Computed values

| crystal | space group | system | method | remark | surface energy σ [J m-2] |
|---|---|---|---|---|---|
| monoclinic Ca₄IrCu | C2/c | (001) facet, 5.3 Å thick film | DFT (PBEsol) | - | 0.48 |
| EuCdSn | P63mc | (10-10) surface, 8.5 Å film | HSE06 hybrid DFT | doubtful: it includes the strain energy of another functional's geometry | 1.06 |
| tetragonal Sc₄Ge₂O | I4/mmm | (100) facet, 10.3 Å thick film | HSE06 hybrid DFT | doubtful: it includes the strain energy of another functional's geometry | 1.24 |
| hexagonal YPt₂Ge | P6₃/mmc | (101̄0) facet, 15.0 Å thick film | r2SCAN+SOC | doubtful: it includes the strain energy of another functional's geometry | 1.82 |